compound  symmetry  system  functional  remark  result
gas-phase reaction SnH3(OEt) → SnH4 + MeCHO  -  -  transition-state theory on r2SCAN-D4//PBE0-D3(BJ)  not checked against measurements  log10 k∞ (s⁻¹) at 200 °C -8.8; log10 k∞ (s⁻¹) at 300 °C -4.9; log10 k∞ (s⁻¹) at 400 °C -2.2
dissociation of adsorbed C$_2$H$_4$ into adsorbed CH$_2$CH and H on Mo(111)  -  -  r2SCAN+rVV10//rev-vdW-DF2  the same calculation in rev-vdW-DF2 missed its lab check  activation energy (E$_a$) relative to the adsorbed reactant state 0.73 eV; E$_a$,app (from the gas-phase reactant) -1.06 eV
amorphous SiO$_2$ bearing 4.1 OH groups per square nanometer  -  C atom (in a molecule with no bond to the surface; bonded to H and 2 N) of intact adsorbed imidazole, coverage 0.69 per nm²  r2SCAN ΔSCF on r2SCAN+rVV10 geometries  its lab check passed, but had no case like this; one small patch, and a learned potential made the glass; the surface is metastable, as it has a lower form  C 1s BE (vs. E$_{vac}$ of the adsorbate-free surface, one-point calibration to experiment) 291.83 eV
antiparallel bilayer of SnS2 on GaS with its upper layer shifted 7/12 of the cell's long diagonal from AbbA AcB stacking  -  sites lettered from the bottom, anions in capitals, strained to a common lattice, AbbA BaC is at 1/3  r2SCAN+rVV10  not checked against measurements  total energy relative to the AbbA BaC-stacked bilayer 9.05 meV per unit cell; interlayer gap Δz between the interfacial atomic planes 3.197 Å; Δφ (electrostatic potential in vacuum, above minus below) -16.4 mV
H:Si$_{0.5}$Ge$_{0.5}$(100)-2×1 (two H per dimer, one on each atom)  -  reaction Si-H* + Hf(NEtMe)4 → Si-Hf(NEtMe)3* + HNEtMe (ligand exchange on a hydrogen-ended surface), 1.22 nm² cell  r2SCAN+rVV10  not checked against measurements; a lower path may exist; one random arrangement of the alloy  E$_a$ from the adsorbed state 0.59 eV; ΔE‡ measured from the infinitely separated reactants -0.27 eV; reverse barrier height with respect to the products in their adsorbed state 0.32 eV; energetic span of the reaction path, desorption included (largest rise from any state to a later one) 0.70 eV
fcc Cu(111) junction with an C areal density of 7.5 × 10¹⁸ m⁻² between the two Cu leads  -  listed from the bottom up, close-packed rows parallel, the two leads twinned  PBEsol + Landauer transport  the same calculation in r2SCAN missed its lab check on sharp joins of pure metals; an idealized interface; a lower structure may exist  RA product 0.557 fΩ m²; mean reflection coefficient for electrons 38.3 %; G/A (Landauer) 0.6878 ×10¹⁵ S/m²
Si$_3$Ti$_5$  #193  migration of the tungsten interstitial  RPBE on r2SCAN geometries  not checked against measurements  migration barrier E$_m$ (∥ [001]) 0.99 eV; migration barrier in all three dimensions 2.80 eV; E$_{sol}$ of W at the highest saddle point (μ_W = E$_{bulk}$) 3.83 eV; ΔE (true interstitial − most stable form, on a host atom's site) 0.42 eV; interstitial migration energy E$_m$ along a path that never takes a substitutional site 0.57 eV
EtOH adsorbed on bare MgO(100)  -  coverage 0.71 per nm², intact  rev-vdW-DF2//r2SCAN+rVV10  -  adsorption energy (negative if bound) -0.66 eV
non-crystalline In-Zn oxide of metal composition In:Zn = 1:1  -  36 In atoms, defect-free, quenched sample 1  HSE06 on r2SCAN geometries  such values missed their lab check, which had only other elements; a learned potential made the glass  average magnitude of the ¹¹⁵In quadrupole coupling constant C_Q over all In atoms 216 MHz; mean absolute value of C_Q (e²qQ/h) for ¹¹⁵In in the 16 InO5 polyhedra 244 MHz; mean absolute value of C_Q (e²qQ/h) for ¹¹⁵In in the 18 InO6 polyhedra 170 MHz
beta-N$_4$Si$_3$  #176  tantalum at an interstitial site (Ta$_{i}$), charge -2, spin 1/2, about C1 symmetry, nucleus: Ta with 5 N at 2.39 to 2.69 Å and 3 Si at 2.46 to 2.70 Å, part of the defect and with the most spin  HSE06  transition-metal guests' couplings missed their lab check; a lower, rearranged state exists; much of the isotropic part may be the PAW potential's error; the PAW potential made test molecules' isotropic parts too large; the orbital term is left out, and may be large; the isotropic part lacks core polarization; in a test radical the isotropic part was over 25% off the all-electron value  ¹⁸¹Ta isotropic hyperfine constant a 723 MHz
InGaZnO$_4$ (amorphous, quench rate = 3 K/ps)  -  interstitial H (charge 0; as H on metal; nearest metals Zn at 1.7 Å, Ga at 2.1 Å, Ga at 2.6 Å, In at 2.9 Å and In at 3.3 Å)  LAK on r2SCAN geometries  not checked against measurements; a learned potential made the glass; the structure isn't a minimum in HSE06; this form is never the stable one in HSE06  RMS field spread σ$_B$ of the whole In, Ga and H EPR hyperfine pattern about its center of gravity 16.1 mT; rms EPR linewidth ΔB$_{rms}$ (whole pattern, In, Ga and H hyperfine structure, top-contributing nucleus left out) 7.7 mT; unpaired-spin participation ratio relative to the cell size (about 170 atoms) 0.044
isolated As⁰–Tl⁰ atom pair  -  lowest electronic state found, relative to the separate atoms  scalar-relativistic PBE0  not checked against measurements  interaction energy at a separation of 0.8 Å 588.1 eV; interaction energy at a separation of 0.9 Å 361.1 eV; interaction energy at a separation of 1 Å 223.0 eV
non-crystalline In–Ga–Zn oxide with [In]:[Ga]:[Zn] = 1:3:2  -  Ga atom (bonded to 4 O; 2.80 Å from the defect) at an O vacancy holding one H (charge -1; as H on metal; the missing O was bonded to 1 In and 2 Ga; nearest metals Ga at 1.8 Å, Ga at 2.0 Å, Ga at 2.8 Å, In at 3.0 Å and Zn at 3.3 Å)  r²SCAN  not checked against measurements; a learned potential made the glass; metals trap two of the electrons, and in HSE06 such forms are almost never as stable as charge +1; includes a lasting rearrangement of the glass; without the cell's charged background, about 0.2 eV higher per unit of positive charge; with the core hole its sign may differ  Ga 1s binding energy shift in the initial-state approximation, relative to the Ga mean in the pristine film 0.14 eV; Ga 1s binding energy shift without final-state effects, relative to the same atom in the absence of the defect -0.33 eV
dissociation of adsorbed HCN into adsorbed CN and H on Ru(10$\bar{1}$5)  -  -  harmonic transition-state theory on RPBE//rev-vdW-DF2  -  log10 k$_{fwd}$ (s⁻¹) at 200 °C 11.4; log10 k$_{fwd}$ (s⁻¹) at 300 °C 11.8; log10 k$_{fwd}$ (s⁻¹) at 400 °C 12.0; 300 °C reverse rate constant per site at unit coverages, log10(k/s⁻¹) 6.4; log10 of the reaction probability per incident gas molecule at 300 °C 0.0
SiClI$_3$ on Si-terminated MnP-type RhSi(011), axes b < a < c  -  -  r2SCAN+rVV10//rev-vdW-DF2  the same calculation in rev-vdW-DF2 missed its lab check on binding energies; some starts fell apart, so it may be short-lived  adsorption free energy in the harmonic approximation at 200 °C and 10 Pa 0.35 eV; adsorption free energy in the harmonic approximation at 300 °C and 10 Pa 0.62 eV; adsorption free energy in the harmonic approximation at 400 °C and 10 Pa 0.87 eV
BN* + * → B* + N* on Al/Ir-terminated IrAl(110), with * a surface site  -  -  r2SCAN+rVV10//rev-vdW-DF2  the same calculation in rev-vdW-DF2 missed its lab check  activation energy (E$_a$) relative to the adsorbed reactant state 1.76 eV